Calculated properties

We ran WC on CNTa₂V₂ (P3m1, #156) and found that its DOS near E_F (about ±0.2 eV) is 0.436 states/eV per atom.

We ran BEEF-vdW on alpha-titanium (P6₃/mmc, #194) and found that its DOS near E_F (about ±0.2 eV) is 1.169 states/eV per atom and its Fermi-surface average of v_F is 2.497 10⁵ m/s.

When ordered Zr₀.₅Hf₀.₅Ga₃ (P4/mmm, #123) is calculated with DFT-PBEsol (remark: doubtful), the DOS near E_F (about ±0.2 eV) is 0.465 states/eV per atom.

When YTi2Mn3 (P4/mmm) (on the lattice of YTi2Ru3) is calculated with DFT-PBEsol (remark: doubtful), the DOS near E_F (about ±0.2 eV) is 1.049 states/eV per atom, the spin polarisation near the Fermi level is -45.93 % and the maximum local spin moment is 1.956 μ_B.

We ran DFT-PBEsol on Pd₇Zn (Fm3̄m, #225) and found that its DOS near E_F (about ±0.2 eV) is 1.505 states/eV per atom, its shear modulus (VRH average) is 59.91 GPa, its modulus of elasticity (Hill average) is 163.1 GPa, its elastic modulus C11 is 244.6 GPa, its elastic modulus C12 is 170.4 GPa and its elastic modulus C44 is 82.58 GPa.

We ran optPBE-vdW on Co₄NbV₃ (I4/mmm, #139) and found that its DOS near E_F (about ±0.2 eV) is 1.193 states/eV per atom.

We ran hybrid DFT (HSE06) on Ru2Ga3 (I4/mmm) (remark: doubtful) and found that its DOS near E_F (about ±0.2 eV) is 0.262 states/eV per atom.

When CuO₂SSi (Pmc2₁, #26) is calculated with r2SCAN+rVV10, the DOS near E_F (about ±0.2 eV) is 0.300 states/eV per atom and the spin polarisation near the Fermi level is -73.36 %.

When CaLa₂NSn (P4/mmm, #123) is calculated with HISS, the DOS near E_F (about ±0.2 eV) is 0.321 states/eV per atom.

When RuCoGa2 (P4/mmm) (on the lattice of RuPtGa2) is calculated with r2SCAN+rVV10, the DOS near E_F (about ±0.2 eV) is 0.445 states/eV per atom, the Fermi-surface average of v_F is 4.497 10⁵ m/s, the spin polarisation near the Fermi level is -45.14 % and the maximum local spin moment is 1.091 μ_B.

We ran WC on AlRu₅ (P6̄m2, #187) and found that its DOS near E_F (about ±0.2 eV) is 0.743 states/eV per atom.

When titanium monosilicide (TiSi) (P4/mmm, #123) is calculated with MS2, the DOS near E_F (about ±0.2 eV) is 0.489 states/eV per atom and the Fermi-surface average of v_F is 4.958 10⁵ m/s.

When AgF₆Pb (P1̄, #2) (on the lattice of AgSnF6) is calculated with DFT-PBEsol, the DOS near E_F (about ±0.2 eV) is 0.554 states/eV per atom.

We ran MGGAC on ZrVSb (I4/mmm) and found that its DOS near E_F (about ±0.2 eV) is 0.553 states/eV per atom.

When rock salt indium(II) telluride is calculated with PBEsol+SOC, the DOS near E_F (about ±0.2 eV) is 0.468 states/eV per atom and the Fermi-surface average of v_F is 9.894 10⁵ m/s.

We ran DFT-PBEsol on PPt₃Y (P4mm, #99) (-3% biaxial strain in the (001) plane, other dimensions held) and found that its DOS near E_F (about ±0.2 eV) is 0.388 states/eV per atom, its ΔE vs. the undeformed cell is 43.55 meV per atom and its ⟨σ_∥⟩ (tension positive) is -14.79 GPa.

When gold(II) fluoride (AuF₂) (Cmce, #64) (-1% uniaxial strain along [001]) is calculated with HISS, the DOS near E_F (about ±0.2 eV) is 0.320 states/eV per atom.

We ran WC on CuInNi₂ (P4/mmm, #123) and found that its DOS near E_F (about ±0.2 eV) is 0.339 states/eV per atom and its Fermi-surface average of v_F is 4.392 10⁵ m/s.

When ordered YIn₀.₅Al₀.₅ (Amm2, #38) is calculated with hybrid DFT (HSE06), the DOS near E_F (about ±0.2 eV) is 0.685 states/eV per atom.

When AlNY₃ (Pm3̄m, #221) (+1.6% biaxial strain in the (111) plane, other dimensions held) is calculated with BLYP, the DOS near E_F (about ±0.2 eV) is 0.443 states/eV per atom, the ΔE vs. the undeformed cell is 7.103 meV per atom and the ⟨σ_∥⟩ (tension positive) is 2.951 GPa.

When rutile ruthenia (+1% uniaxial strain along [100]) is calculated with AM05, the DOS near E_F (about ±0.2 eV) is 0.589 states/eV per atom, the ΔE vs. the undeformed cell is 0.242 meV per atom and the applied uniaxial stress (σ > 0 for tension) is 0.813 GPa.

When HfPt₃Sn₃Zr₂ (Amm2, #38) (on the lattice of HfZr2Pt3Zn3) is calculated with hybrid DFT (HSE06), the DOS near E_F (about ±0.2 eV) is 0.506 states/eV per atom.

When Al₂AsB₂N₂Sb (Cm, #8) is calculated with MS0, the DOS near E_F (about ±0.2 eV) is 0.022 states/eV per atom.

We ran HISS on AlCu₃S₄ (I4̄2m, #121) (+2.25% uniaxial strain along [001], other dimensions held) and found that its DOS near E_F (about ±0.2 eV) is 0.558 states/eV per atom.

We ran hybrid DFT (HSE06) on CoHf₃ (P4/mmm, #123) and found that its DOS near E_F (about ±0.2 eV) is 0.728 states/eV per atom and its Fermi-surface average of v_F is 3.516 10⁵ m/s.

When As₃Ga₂In₂N (P3m1, #156) is calculated with DFT-PBEsol, the DOS near E_F (about ±0.2 eV) is 0.165 states/eV per atom.

We ran rev-vdW-DF2 on CuP (Cmcm) (remark: doubtful) and found that its DOS near E_F (about ±0.2 eV) is 0.410 states/eV per atom and its Fermi-surface average of v_F is 7.127 10⁵ m/s.

When Pt₂RhTa (P4/mmm, #123) is calculated with TM, the DOS near E_F (about ±0.2 eV) is 0.269 states/eV per atom and the Fermi-surface average of v_F is 3.536 10⁵ m/s.

When AsPRh₃ (I2₁2₁2₁, #24) is calculated with hybrid DFT (HSE06), the DOS near E_F (about ±0.2 eV) is 0.335 states/eV per atom.

When InPt₇ (Fm3̄m, #225) is calculated with hybrid DFT (HSE06) (remark: doubtful), the DOS near E_F (about ±0.2 eV) is 0.847 states/eV per atom.

We ran DFT (r2SCAN) on Heusler Ni₂ScSn and found that its DOS near E_F (about ±0.2 eV) is 0.600 states/eV per atom, its Fermi-surface average of v_F is 3.911 10⁵ m/s, its Drude plasma energy ħω_p averaged over directions is 3.931 eV and its product of resistivity and electron mean free path, averaged over directions is 13.52 10⁻¹⁶ Ω m².

We ran DFT (r2SCAN) on AlC₂SeTi₄ (P6̄m2, #187) (on the lattice of Ti4GaC2Se) and found that its DOS near E_F (about ±0.2 eV) is 0.248 states/eV per atom.